Computed values

Q: What does r2SCAN+rVV10 give for AlN(11-20) on a Pd(111) substrate (remark: an idealized interface; this method failed its lab check)?
A: The relaxed-ion A/C of the interface is -0.6 m²/F and the relaxed-ion EOT penalty is -0.2 Å.

Task: estimate the r2SCAN+rVV10 result for R-3c LaAlO3(01-12) on Fm-3m Pd(100) (remark: an idealized interface; this method failed its lab check).
Answer: relaxed-ion A/C of the interface 1.8 m²/F and relaxed-ion EOT penalty 0.6 Å

Q: What does r2SCAN+rVV10 give for YOF(01-12) on an Au(111) substrate (remark: an idealized interface; this method failed its lab check)?
A: The relaxed-ion A/C of the interface is 0.7 m²/F and the relaxed-ion EOT penalty is 0.2 Å.

Task: estimate the r2SCAN+rVV10 result for LaOCl(001) on a WN(10-10) substrate (remark: an idealized interface; this method failed its lab check).
Answer: relaxed-ion A/C of the interface 4.8 m²/F and relaxed-ion EOT penalty 1.6 Å

Task: estimate the r2SCAN+rVV10 result for Zr<sub>3</sub>GeO<sub>8</sub>(101) on a 1L-WSe<sub>2</sub> substrate (remark: an idealized interface; this method failed its lab check).
Answer: relaxed-ion A/C of the interface 8.0 m²/F and relaxed-ion EOT penalty 2.8 Å

Task: estimate the r2SCAN+rVV10 result for cubic HfO<sub>2</sub>(111) (distorted by relaxation) on an Ir(111) substrate (remark: it rests on a soft mode; an idealized interface; this method failed its lab check).
Answer: relaxed-ion A/C of the interface 0.7 m²/F and relaxed-ion EOT penalty 0.2 Å

Task: estimate the r2SCAN+rVV10 result for La<sub>2</sub>SiO<sub>5</sub>(010) on a HfN(100) substrate (remark: an idealized interface; this method failed its lab check).
Answer: relaxed-ion A/C of the interface -1.4 m²/F and relaxed-ion EOT penalty -0.5 Å

Q: What does r2SCAN+rVV10 give for ScAl<sub>3</sub>N<sub>4</sub>(010) on a Ru(10-11) substrate (remark: an idealized interface; this method failed its lab check)?
A: The relaxed-ion A/C of the interface is -1.1 m²/F and the relaxed-ion EOT penalty is -0.4 Å.

Q: What does r2SCAN+rVV10 give for BiOCl(001) on a Ti(10-11) substrate (remark: an idealized interface; this method failed its lab check)?
A: The relaxed-ion A/C of the interface is 2.9 m²/F and the relaxed-ion EOT penalty is 1.0 Å.

Q: What does r2SCAN+rVV10 give for cubic C(100) on a tetragonal MoO<sub>2</sub>(001) substrate (remark: an idealized interface; this method failed its lab check)?
A: The relaxed-ion A/C of the interface is -2.7 m²/F and the relaxed-ion EOT penalty is -0.9 Å.

Task: estimate the r2SCAN+rVV10 result for Pnma LaYO3(100) on Fm-3m Ni(110) (remark: an idealized interface; this method failed its lab check).
Answer: relaxed-ion A/C of the interface 0.3 m²/F and relaxed-ion EOT penalty 0.1 Å

Task: estimate the r2SCAN+rVV10 result for P41212 SiO2(001) on Fm-3m TaN(100) (remark: an idealized interface; this method failed its lab check).
Answer: relaxed-ion A/C of the interface -1.0 m²/F and relaxed-ion EOT penalty -0.3 Å

Task: estimate the r2SCAN+rVV10 result for P42/nmc HfO2(001), distorted by relaxation, on Fm-3m HfN(100) (remark: an idealized interface; this method failed its lab check).
Answer: relaxed-ion A/C of the interface -0.1 m²/F and relaxed-ion EOT penalty 0.0 Å

Task: estimate the r2SCAN+rVV10 result for Ta<sub>2</sub>O<sub>5</sub>(100) on an Ir(111) substrate (remark: an idealized interface; this method failed its lab check).
Answer: relaxed-ion A/C of the interface -2.6 m²/F and relaxed-ion EOT penalty -0.9 Å

Task: estimate the r2SCAN+rVV10 result for I41/amd TiO2(101) on P42/mnm RuO2(100) (remark: it rests on a soft mode; an idealized interface; this method failed its lab check).
Answer: relaxed-ion A/C of the interface 1.0 m²/F and relaxed-ion EOT penalty 0.4 Å

Q: What does r2SCAN+rVV10 give for HfSiO<sub>4</sub>(101) on a body-centered cubic W(110) substrate (remark: an idealized interface; this method failed its lab check)?
A: The relaxed-ion A/C of the interface is -0.3 m²/F and the relaxed-ion EOT penalty is -0.1 Å.

Q: What does r2SCAN+rVV10 give for Fm-3m BaF2(110) on P4/mmm TiAl(001) (remark: an idealized interface; this method failed its lab check)?
A: The relaxed-ion A/C of the interface is -2.6 m²/F and the relaxed-ion EOT penalty is -0.9 Å.

Q: What does r2SCAN+rVV10 give for LaOBr(001) on a NiAl(110) substrate (remark: an idealized interface; this method failed its lab check)?
A: The relaxed-ion A/C of the interface is 7.3 m²/F and the relaxed-ion EOT penalty is 2.5 Å.

Q: What does r2SCAN+rVV10 give for monoclinic HfZrO<sub>4</sub>(001) on a Ni(100) substrate (remark: an idealized interface; this method failed its lab check)?
A: The relaxed-ion A/C of the interface is 1.1 m²/F and the relaxed-ion EOT penalty is 0.4 Å.

Task: estimate the r2SCAN+rVV10 result for Mg(OH)<sub>2</sub>(0001) on a Pd(111) substrate (remark: an idealized interface; this method failed its lab check).
Answer: relaxed-ion A/C of the interface -3.9 m²/F and relaxed-ion EOT penalty -1.4 Å

Task: estimate the r2SCAN+rVV10 result for cubic ZrO<sub>2</sub>(110) (distorted by relaxation) on a TiC(100) substrate (remark: it rests on a soft mode; an idealized interface; this method failed its lab check).
Answer: relaxed-ion A/C of the interface 2.1 m²/F and relaxed-ion EOT penalty 0.7 Å

Q: What does r2SCAN+rVV10 give for amorphous SiO<sub>2</sub> on a 3C-SiC(100) substrate, slab 1 of 3 (remark: an idealized interface; not checked against measurements)?
A: The relaxed-ion A/C of the interface is 5.1 m²/F and the relaxed-ion EOT penalty is 1.7 Å.

Task: estimate the r2SCAN+rVV10 result for monoclinic Al<sub>2</sub>O<sub>3</sub>(100) on a 1L-WSe<sub>2</sub> substrate (remark: an idealized interface; this method failed its lab check).
Answer: relaxed-ion A/C of the interface 8.3 m²/F and relaxed-ion EOT penalty 2.9 Å

Q: What does r2SCAN+rVV10 give for cubic ZrO<sub>2</sub>(111) (distorted by relaxation) on a cubic TaN(100) substrate (remark: it rests on a soft mode; an idealized interface; this method failed its lab check)?
A: The relaxed-ion A/C of the interface is 0.0 m²/F and the relaxed-ion EOT penalty is 0.0 Å.